LDA predicts that Sc2RuNi(1 1 0) surface (P4/mmm) (13.5 Å film) (remark: doubtful: it includes the strain energy of another functional's geometry) has a specific surface energy of 2.02 J/m2. HSE06 predicts that SnZrS3(0 1 0) surface (Pnma) (7.4 Å film) has a specific surface energy of 0.46 J/m2.